With HISS, we obtain for an O vacancy near the amorphous SiO$_2$/β-Ga$_2$O$_3$(010) interface (1.5 Å into the amorphous SiO2 from interface 1, at a site bonded to 2 Si) (remark: one site in one model; a metastable level in HSE06; includes a wider rearrangement of the stack; the same calculation in HSE06 missed its lab check) an ε(+2/+1) above the β-Ga$_2$O$_3$ valence band maximum of 3.63 eV and an ε(+1/0) above the β-Ga$_2$O$_3$ valence band maximum of 1.72 eV.
With DFT-r2SCAN, we obtain for an O vacancy with 2 N in place of 2 O beside it near the interface of amorphous Al2O3 on β-Ga2O3(-201) (1.1 Å into the β-Ga2O3 from interface 1) (remark: one site in one model; a metastable level in HSE06; involves a charge at which two N have bonded as N2 or its anion; the defect moves or rebonds away from this site; includes a wider rearrangement of the stack; a broken-symmetry spin state; the same calculation in HSE06 missed its lab check) an ε(+3/+2) above the β-Ga$_2$O$_3$ valence band maximum of 0.41 eV.